DFT results

r2SCAN+rVV10 run on a-HfO2 with an OH site density of 6.7 sites/nm², HfCl4 adsorbed on a full inhibitor layer of HCOOH (bound by HCOOH + OH* → CHO2* + H2O; 6.7 per nm²), 1.19 nm² surface unit cell (remark: not checked against measurements; one patch of a glass that a learned potential made) finished: molecular adsorption energy (negative if bound) = -1.28 eV
transition-state theory on optB88-vdW//r2SCAN+rVV10 run on pristine TiN(100), reaction TiBr4 → TiBr3* + Br* at a full inhibitor layer of aniline (bound by aniline → C6H6N* + ½ H2; 4.5 per nm²), less one molecule per cell,, 1.78 nm² supercell, gas pressure 10 Pa (remark: not checked against measurements; from a constrained structure, not a true saddle; the top may be a constrained point on the way into the layer; with estimated vibrations) finished: log10 of the rate constant of the reaction from the adsorbed state in s⁻¹ (400 °C) = 8.8
HSE06-D3(BJ)//r2SCAN+rVV10 run on a-SiO2 with an OH site density of 4.1 sites/nm², reaction O-H* + MoO2Cl2 → O-MoO2Cl* + HCl at a full inhibitor layer of (dimethylamino)dimethyl(3,3,3-trifluoropropyl)silane (bound by SiMe2(C2H4CF3)(NMe2) + H* → SiC5H10F3* + C2H7N; 2.1 per nm²), 1.45 nm² surface unit cell (remark: not checked against measurements; an unconfirmed saddle; one patch of a glass that a learned potential made; the slab has a lower form) finished: transition-state energy (relative to the separated reactants) = 0.32 eV, activation barrier (from the adsorbed state) = 0.87 eV
transition-state theory on r2SCAN+rVV10 run on bare ruthenium(0001), reaction Ru(tmm)(CO)3 → Ru(tmm)(CO)3* (between the inhibitors; Ru(tmm)(CO)3 = tricarbonyl(trimethylenemethane)ruthenium) at a full inhibitor layer of butyl(dimethylamino)dimethylsilane (bound by SiMe2(nBu)(NMe2) → SiC8H20N* + ½ H2; 1.9 per nm²), 1.57 nm² supercell, gas pressure 10 Pa (remark: not checked against measurements; from a constrained structure, not a true saddle; the inhibitors move aside, over an unknown barrier; the top may be a constrained point on the way into the layer; with estimated vibrations) finished: log10 of the net rate per site in s⁻¹, ignoring competing reactions (150 °C) = -2.2, log10 of the net rate per site in s⁻¹, ignoring competing reactions (250 °C) = -2.1, log10 of the net rate per site in s⁻¹, ignoring competing reactions (350 °C) = -2.0
r2SCAN+rVV10 run on bare W(110), inhibitor layer of pinacolborane (bound by HBpin → BC6H12O2* + ½ H2), 1.48 nm² cell, 0.7 molecules per nm² finished: mean Bader charge of a molecule's largest adsorbed fragment = -0.56 e
r2SCAN+rVV10 run on bare copper(111), reaction HfCp(NMe2)3 → Hf(C5H5)(NMe2)2* + NMe2* (HfCp(NMe2)3 = (cyclopentadienyl)tris(dimethylamido)hafnium) at a full inhibitor layer of isopropanol (bound by iPrOH → C3H7O* + ½ H2; 3.4 per nm²), less one molecule per cell,, 1.48 nm² surface unit cell (remark: not checked against measurements; the inhibitors move aside, over an unknown barrier) finished: reaction energy (from the separated reactants to the adsorbed products) = 0.98 eV